DFT results

1. Sr3Mg4Y in #123, neutral Mg antisite on the Sr site (next to 8 Mg, 5 Sr and 1 Y), 32-atom simulation cell: HSE density of states within about 0.4 eV of the Fermi energy 0.714 states/eV per atom
2. AlGa2Se3 in #2: r2SCAN+D3(BJ) formation energy -0.74 eV atom⁻¹
3. Ca2Ir4ZnGa3 in #115: r2SCAN+D3(BJ) density of states within about 0.4 eV of the Fermi energy 0.358 states/eV per atom
4. tetragonal SnO: r2SCAN+D3(BJ) unit-cell edge length a 3.800 angstrom, unit cell dimension c 4.769 angstrom, mass density 6.497 g/cm³, mean NN distance 2.221 angstrom, average distance between Sn and its 4 nearest neighbours 2.221 angstrom [observed: a = 3.802, c = 4.836 Å (tetragonal), density = 6.446 g/cm³ (tetragonal, 273 K)]
5. MgNi2Al in Fm-3m, (110) surface, 10.3 Å film: HSE density of states within about 0.2 eV of the Fermi energy 0.383 states/eV per atom
6. Sr2CuGe2O7 in #113, (100)-oriented surface, film 8.3 angstroms in thickness: GGA-PBEsol EA 4.08 eV
7. Ti2Ag in #139, Ga at the Ti position, 1/18 substitution: HSE substitutional energy -0.47 eV
8. Hf2WTiC4 in #160, (11-20)-oriented surface, film 7.9 angstroms in thickness: HSE12s (remark: doubtful: it includes the strain energy of another functional's geometry) γ_surf 3.53 J m-2
9. hexagonal Sb2Te in #164: HSE06+D3(BJ) density of states within about 0.4 eV of the Fermi energy 0.143 states/eV per atom
10. Ba3Hf2O7 in #139, Sc at the Hf position, 1/4 substitution: r²SCAN (remark: doubtful) net spin magnetic moment per cell 1 μB
11. YIrZn in Cmcm, neutral Ir vacancy, 36-atom cell: vdW-DF-cx density of states within about 0.4 eV of the Fermi energy 0.506 states/eV per atom
12. Ti3MoRh2 in #123, (110)-oriented surface, film 8.8 angstroms in thickness: r²SCAN mean NN distance 2.596 angstrom, film thickness measured between the outermost atomic centers 6.671 angstrom, shortest interatomic contact 2.491 angstrom